Within r2SCAN+rVV10, the (310) facet of tetragonal CsGa₅Te₈ (cesium gallium telluride) [I4̄m2] is found to have a surface energy of 0.45 J/m².

Within r2SCAN+rVV10, the (20-3) surface of KVCl6 [C2/c] (remark: perhaps lowered by a distortion) is found to have a surface energy of 0.22 J/m².

Within r2SCAN+rVV10, the (100) facet of orthorhombic RbKPdP₂ (rubidium potassium palladium phosphide) [Cmc2₁] is found to have a surface energy of 0.53 J/m².

a tetragonal intermetallic NiZnGa₄(001) slab [P4/mmm] (spin polarisation off) was studied in PBEsol, where its surface energy equals 0.94 J/m².